crystal  symmetry  case  functional  remark  ZPE-uncorrected E_bind(Cl_i–vacancy) with attraction taken as positive [eV]  ZPE-corrected binding energy of interstitial chlorine to the vacancy (positive for attraction) [eV]
ruthenia (RuO2)  P42/mnm  Cl trapped at a vacancy of Ru, Cl next to 1 O  DFT (r2SCAN)  not checked against measurements; run without spin, though r2SCAN would give the crystal moments  3.23  3.24